Simulation summary

Crystal  Symmetry  System  Functional  Remark  Result
TaW5Mo4  P4/mmm  (110) surface, 4.5 Å film  r²SCAN+rVV10+SOC  doubtful: it includes the strain energy of another functional's geometry  E_surf 3.5 J/m²
scandium chromium aluminum sulfide (ScCr2AlS6)  R3  -  GW (G0W0 from r²SCAN)  -  theoretical largest energy gap near the Fermi level 2.023 eV; theoretical HOMO-LUMO gap 2.023 eV
Ba-Ca-Zn compound BaCaZn  -  (110) film, thickness ~11 Å, Eu replacing the outermost Ba atoms  HISS  -  theoretical band gap 0.0 eV
Co2ZnSi  P4/mmm  (110) surface, 11.4 Å film  r²SCAN  -  DOS within ~0.2 eV of E_F 0.646 states/eV per atom
Ta2Pt2Se5Te3  P3m1  neutral Se-on-Te antisite (site 2 of 3), 36-atom cell  HSE06+D3(BJ)  -  DOS within ~0.4 eV of E_F 0.322 states/eV per atom
V-Pt compound VPt3  Pm-3m  (311) facet, 3.5 Å thick film  MEAM (force field)  -  E_surf 2.4 J/m²
CaP4  P21/c  neutral P vacancy (4-fold site), 30-atom cell  LDA  -  net spin magnetic moment per cell 0.954 Bohr magnetons; highest spin magnetic moment among all atomic sites 0.418 Bohr magnetons
In6As5Sb  C2  -  r²SCAN  -  cell length a 6.188 Å; b 18.53 Å; lattice parameter c 6.187 Å
skutterudite LaPt4Ge12  -  neutral interstitial hydrogen, 34 atoms/cell  vdW-DF3-opt2  -  DOS within ~0.4 eV of E_F 0.442 states/eV per atom
strontium gold bismuth selenide (SrAuBiSe3)  P2_1/m  (010) facet, 12.2 Å thick film  HISS  doubtful: it includes the strain energy of another functional's geometry  E_surf 0.2 J/m²
lanthanum nickel antimonide (LaNiSb2)  P4/nmm  neutral native antimony interstitial, 32 atoms/cell  BEEF-vdW  -  DOS within ~0.4 eV of E_F 0.527 states/eV per atom
Hf-Ta-Au compound Hf2TaAu  P4/mmm  -  PET-MAD-S 1.6 (machine-learned potential)  doubtful: it relaxed to a cell whose proportions differ from the given one's by over 8%  lowest zone-center optical phonon frequency (negative if imaginary) 91.49 cm⁻¹